Computed values

Compound  Case  Theory  Remark  Arrhenius activation energy of the reaction from the adsorbed state at 250 °C [eV]  Base-10 logarithm of the unimolecular rate constant from the adsorbed state in s⁻¹ at 250 °C  log10(k$_{rev}$/s⁻¹) at 250 °C  lg of the reactive collision probability at the surface at 250 °C
non-crystalline SiO$_2$ with 4.1 surface OH groups per square nanometer  reaction O-H* + LaCp3 → O-La(C5H5)2* + CpH (LaCp3 = tris(cyclopentadienyl)lanthanum), A = 1.45 nm², P = 10 Pa  transition-state theory on optB88-vdW//r2SCAN+rVV10  r2SCAN+rVV10 missed its lab check on sticking probabilities; one patch of a glass that a learned potential made; the slab has a lower form  0.50  7.6  5.3  0.0
NH$_2$/NH-terminated amorphous Si$_3$N$_4$ (4.3 NH$_2$/nm², 4.3 NH/nm²)  reaction Ru(tmm)(CO)3 → Ru(tmm)(CO)2* + CO (Ru(tmm)(CO)3 = tricarbonyl(trimethylenemethane)ruthenium) at a full inhibitor layer of trichloro(propyl)silane (bound by Si(nPr)Cl3 + H* → SiC3H7Cl2* + HCl; 2.6 per nm²), A = 1.16 nm², P = 10 Pa  transition-state theory on ωB97M-V//r2SCAN+rVV10  not checked against measurements; a higher saddle may lie on the way; from a constrained structure, not a true saddle; its edge-sharing tetrahedra may be unusually reactive; one patch of a glass that a learned potential made; the slab has a lower form; with estimated vibrations  2.20  -7.7  5.4  -19.7